* AgTiO2F (I4/mcm): hybrid DFT (HSE06) calculated least direct gap 2.71 eV
* Be(N₃)Cl (C2/m): r²SCAN+rVV10 energy of formation -0.4 eV per atom
* BaMo₂N₄ (P6̄2c): DFT (r2SCAN) energy of formation -0.7 eV per atom
* BaSr₃N₂Cl₂ (R3m): r²SCAN+rVV10 energy of formation -1.7 eV per atom
* HfSeS (P-3m1): r²SCAN+D4 calculated band gap 0.7 eV
* KBi₃O₄I₂ (Cm): hybrid DFT (HSE06) energy of formation -1.2 eV per atom
* LiBCl4 (I-4): DFT (r2SCAN) density 1.89 g/cm³, cohesive energy 3.57 eV/atom
* Li₂LaSbTe₄ (C2): r²SCAN with spin-orbit coupling Rashba coefficient of the conduction edge in r2SCAN 0.72 eV Å, share of the conduction edge's spins on one axis in r2SCAN 60 %, overall share of the conduction edge's spins on one axis in r2SCAN 54 %, valley splitting of the valence edge in r2SCAN 0.000 meV
* LaCo2B2N (I4/mmm): DFT (r2SCAN) volume 11 Å³ per atom
* In2Nb3Br9 (C2/m): hybrid DFT (HSE06) calculated least direct gap 1.37 eV
* In2Te2BrCl (Pm): r²SCAN, of the electrons alone, at long wavelengths birefringence 0.384, refractive index 2.363
* KGa₄ (I4/mmm): DFT (r2SCAN) net moment 0.0 μB per atom
* InNbS₂ (P6₃/mmc): DFT-PBEsol resistivity at 300 K of a square wire 8 nm wide 77.5 μΩ cm
* Cs₃VO₄ (Imm2): DFT (r2SCAN) electronic permittivity by r2SCAN 3.04
* LiCaMgSiN₃ (C2/m): r²SCAN, of the electrons alone, at long wavelengths refractive index 2.106, birefringence 0.066
* CdCN2 (P63/mmc): hybrid DFT (HSE06) calculated band gap 3.4 eV
* MoB4 (R-3m): DFT (r2SCAN) energy above competing phases 48 meV/atom, states at Fermi level 0.16 per eV per atom
* Ca₃In (Fm3̄m): PET-OMat, harmonic, on a structure that the potential relaxed and DFT didn't lowest optical phonon at Γ (negative if imaginary) by a learned potential 79 cm⁻¹, highest phonon at Γ without the LO shift by a learned potential 179 cm⁻¹, lowest phonon among the waves that double the cell (negative if imaginary) by a learned potential -20 cm⁻¹, most imaginary phonon (negative, or 0 if there is none) by a learned potential -20 cm⁻¹, top of the phonon spectrum by a learned potential 198 cm⁻¹
* La₃Mo₂N₆ (I4/mmm): DFT (r2SCAN) net moment 0.0 μB per atom
* MoAl₅ (R3̄c): DFT (r2SCAN) density 4.22 g/cm³, energy above competing phases 8 meV/atom, cohesive energy 4.19 eV/atom, states at Fermi level 0.23 per eV per atom [measured: MoAl5 (phase not stated): density 3.981 g/cm³ (X-ray)]
* LiReIr4Zn2 (P-6m2), no spin: DFT (r2SCAN) energy of formation -0.2 eV per atom
* MgZnO₂ (Pmc2₁), temperature: 300, bands: hse06, carriers: holes, doping: 19: AMSET (r²SCAN's bands fitted to HSE06's, with spin-orbit coupling) Seebeck coefficient with 10¹⁹ holes per cm³ at 300 K by AMSET 498 μV/K, peak power factor with holes at 300 K by AMSET 22.7 μW/(cm K²), peak figure of merit with holes at 300 K for an assumed lattice 0.45
* L12 MgPt₃: DFT (r2SCAN) density 16.58 g/cm³, energy above competing phases -54 meV/atom, states at Fermi level 1.00 per eV per atom
* HAsO₂ (P2₁): hybrid DFT (HSE06) calculated band gap 5.0 eV
* PbO (P2₁3), temperature: 300: DFT (r2SCAN) lattice thermal conductivity in its best direction at 300 K by the Boltzmann equation in r2SCAN 5.23 W/(m K), mean lattice thermal conductivity with one isotope of each element at 300 K by the Boltzmann equation in r2SCAN 5.24 W/(m K), share of the heat-carrying phonons' scattering that is by four-phonon collisions at 300 K by the Boltzmann equation in r2SCAN 7 %, free path beyond which half of the heat is carried at 300 K by the Boltzmann equation in r2SCAN 49.4 nm
* Ge₂Te₃Br₄ (P3̄m1): r²SCAN+D4 mean electron mass 0.38 electron masses
* CaCoGe₂ (Cmcm): DFT-PBEsol volume 18 Å³ per atom
* Hf₂TiSb (I4̄), wavelength: 633, thickness: 10: r²SCAN, from the optical spectrum plasma energy of the free electrons 1.32 eV
* RbNaBr₆ (P2/m): r²SCAN with independent particles and HSE06's gap electronic permittivity by independent particles 4.04, Abbe number 8.2, spread of the onset of absorption between polarisations 0.29 eV, limiting solar efficiency of a film 500 nm thick 2.5 %, absorption coefficient at 589 nm 0.00 per μm
* KNaNb2O6 (Imm2): GW (G₀W₀@r²SCAN) calculated band gap 3.8 eV
* LuAu₂Si₂ (I4/mmm): PBEsol, quasi-harmonic to first order mean linear thermal expansion at 300 K by PBEsol 14.8 10⁻⁶/K, mean linear thermal expansion from 300 to 1000 K by PBEsol 15.4 10⁻⁶/K, mean Grüneisen parameter at 300 K by PBEsol 2.58
* InBF₄ (Pnma): DFT (r2SCAN) density 3.62 g/cm³, energy above competing phases -104 meV/atom, cohesive energy 4.74 eV/atom